First-principles data

Within HISS, the calcium-phosphorus pair (Ca_Ga–P_N) in wurtzite gallium nitride (net spin 0 μB at charge +1 and 1 μB at charge 0, in a metastable form at charge 0) (remark: this method missed its lab check) is found to have a transition level above valence band (+1/0) of 1.46 eV and a transition level below conduction band (+1/0) of 2.60 eV. Within r2SCAN-D4/SMD//B3LYP-D4, Ga–O bond cleavage in GaF2(H2O)-OGa(OH)2(H2O) (a cluster model of Ga2O3) by H2O2 in aqueous solution with the reagent's O–O bond left intact (3 further explicit waters, etchant at 1 mol/L, a path on which the metal first binds the new group) (remark: this method missed its lab check; the metal has fewer neighbors than in many solids, so may react far more easily than its film; the metal may hold too few waters; ωB97M-V's barriers on metals are below measured ones; forms with a further bridge, which can be much lower, were left out) is found to have a log10 of the Eyring rate per bond in s⁻¹ (25 °C, 1 mol/L of etchant) of 6.1. MgAl2O4 [Fd-3m] (spinel structure, in shear on (111) along [11-2], other stresses relaxed) was studied in r²SCAN (remark: past the first instability in r2SCAN), where its volume change (at 52.5% shear strain) equals -0.9 %. Within RPBE on r2SCAN geometries, indium diffusing by the vacancy mechanism in molybdenum monocarbide [No. 187] (on C's site, paired with a vacancy of C) (remark: not checked against measurements) is found to have a solute-vacancy binding energy (positive if they attract) of 0.46 eV. A Ga atom (bonded to 4 O; 2.93 Å from the defect) at an O vacancy (charge 0; the missing O was bonded to 2 Ga and 1 Zn; nearest metals Ga at 1.7 Å, Zn at 1.9 Å, Ga at 2.9 Å, Ga at 3.0 Å and Ga at 3.6 Å) in amorphous Ga-Zn oxide (Ga:Zn = 1:1) was studied in HSE06 on r2SCAN geometries (remark: such values missed their lab check; a learned potential made the glass; includes a lasting rearrangement of the glass), where its quadrupole coupling C_Q of ⁷¹Ga equals 16.7 MHz. Within RPBE on r2SCAN+rVV10 geometries, Y adatom on free-standing 1L 1H-MoSe2 with a MoSe6 nanopore (one Mo and all six Se bonded to it absent) (remark: not checked against measurements; the empty opening is metastable; leaving the opening costs more; this method shows no barrier at that structure) is found to have a barrier to pass through the sheet from where it lands of -0.01 eV. The band of the antisymmetric C-H stretch of CH3 bonded to Mo and Si (2 modes per cell) at the reacting site after the step SiMe3(NMe2) → SiMe3* + NMe2* on Mo(110) with no preadsorbed species (1.1 nm² cell) was studied in rev-vdW-DF2 (remark: the product may have lower forms), where its mean length of the stretching bonds equals 1.103 Å. Within ωB97M-V/SMD//B3LYP-D4 with no outer waters, the uptake of one C9H7NO by aqueous [SiO(OH)3]⁻ to form [Si(C9H6NO)(OH)4]⁻ (ligand, in any protonation state: 8-hydroxyquinolinate) (remark: not checked against measurements, and ωB97M-V/SMD's mean absolute error on binding constants is 9.3 log units) is found to have a log10 of the equilibrium constant at 25 °C of -3.9 and a standard Gibbs energy of reaction at 25 °C of 22.5 kJ/mol.